Computed values

Calculations on MgCoGa2 (space group P21/c) with DFT (PBEsol) yield a bulk modulus B0 of 102 GPa. Calculations on CaSnN2 (space group R-3m) with DFT (PBEsol) yield a bulk modulus B0 of 153 GPa. Calculations on TiIrZn2 (space group P21/m, No. 11) with PET-MAD-S 1.6 (machine-learned potential) yield a bulk modulus B0 of 138 GPa. With HSE06 hybrid DFT, we obtain for CoIn4 (space group Pm-3m, No. 221) a bulk modulus B0 of 61 GPa. Calculations on Zr4CoNiPt2 (space group Pm, No. 6) with r2SCAN meta-GGA yield a bulk modulus B0 of 161 GPa. With EAM (force field), we obtain for Fe2Co5Ni4Pd (space group C2/m, No. 12) a bulk modulus B0 of 162 GPa. Calculations on Rb2AuBi (space group Cmcm) with PET-OMat-S (machine-learned potential) yield a bulk modulus B0 of 14 GPa. With PET-OMat-S (machine-learned potential), we obtain for Mg2Hg2STe3 (space group Pm, No. 6) a bulk modulus B0 of 36 GPa. Calculations on Co8Fe4SiGe3 (space group Pm-3m) with PET-OMat-S (machine-learned potential) yield a bulk modulus B0 of 165 GPa. With PET-MAD-S 1.6 (machine-learned potential), we obtain for Hf2AsP (space group P63/mmc, No. 194) a bulk modulus B0 of 139 GPa. With PET-OMat-S (machine-learned potential), we obtain for Sc4Ni2ZnGa (space group R-3m, No. 166) a bulk modulus B0 of 90 GPa. Calculations on CaInGe (space group P63/mmc, No. 194) with rev-vdW-DF2 yield a bulk modulus B0 of 42 GPa. With DFT (PBEsol), we obtain for VNi (space group P4/mmm, No. 123) a bulk modulus B0 of 229 GPa. With DFT (PBEsol), we obtain for Rb2TlAs (space group Amm2, No. 38) a bulk modulus B0 of 15 GPa. Calculations on RuPtRh4Co2Al8 (space group P2/m) with PET-OMat-S (machine-learned potential) yield a bulk modulus B0 of 185 GPa. With DFT (PBEsol), we obtain for chalcopyrite MgSiP2 (space group I-42d) a bulk modulus B0 of 76 GPa.